{"compound": "bixbyite In2O3", "space_group": "Ia-3", "system": "Mo on In's site next to Zn on In's site, charge +2, on the In site with 6 O at 2.13 to 2.23 Å, atom: Mo with 6 O at 1.81 to 2.18 Å, part of the defect", "method": "r2SCAN ΔSCF", "remark": "such values missed their lab check, which had only other elements", "initial-state part of the Mo 3d shift (relative to Mo on In's site at charge +3) [eV]": -0.49}